Calculated properties

According to HSE06 hybrid DFT, a F–Cl defect pair (F_O–Cl_O) in α-aluminum oxide (R-3c) (charge +1, spin 1/2, about C1 symmetry, nucleus: O with 4 Al at 1.85 to 1.98 Å, 1.85 Å from the atom with the most spin) (remark: this charge is never the stable one) has a smallest-magnitude principal value of the ¹⁷O hyperfine tensor of -51.5 MHz, a principal component of A(¹⁷O) with the second-largest magnitude of -51.6 MHz, a ¹⁷O A-tensor eigenvalue of largest magnitude of -62.4 MHz and a core contribution to the ¹⁷O Fermi contact term of 1.71 MHz.
According to HSE06 hybrid DFT, In replacing Hf in ferroelectric orthorhombic hafnia (charge -2, spin 1/2, about C1 symmetry, nucleus: O with 2 Hf at 2.03 Å and 1 In at 2.15 Å, 2.15 Å from the atom with the most spin) (remark: this charge is never the stable one; the electron may be partly the host's own) has a smallest-magnitude principal value of the ¹⁷O hyperfine tensor of -101 MHz, a principal component of A(¹⁷O) with the second-largest magnitude of -101 MHz, a ¹⁷O A-tensor eigenvalue of largest magnitude of -127 MHz and a core contribution to the ¹⁷O Fermi contact term of 5.38 MHz.
At the HSE06 hybrid DFT level, Au on Zr's site in monoclinic ZrO2 (P21/c) (charge -2, spin 1/2, about C1 symmetry, nucleus: O with 4 Zr at 2.11 to 2.28 Å, 4.49 Å from the atom with the most spin) shows a smallest-magnitude principal value of the ¹⁷O hyperfine tensor of -2.87 MHz, a principal component of A(¹⁷O) with the second-largest magnitude of -2.92 MHz, a ¹⁷O A-tensor eigenvalue of largest magnitude of -7.50 MHz and a core contribution to the ¹⁷O Fermi contact term of 1.13 MHz.